Calculated properties

- amorphous InGaZnO4 of low density (4.75 g/cm³), O atom (bonded to 1 In, 1 Ga and 1 Zn at 1.91 to 2.05 Å), defect-free, quenched sample 7: r²SCAN (remark: such values missed their lab check; a learned potential made the glass) C_Q(¹⁷O) 5.14 MHz, quadrupole asymmetry parameter η 0.22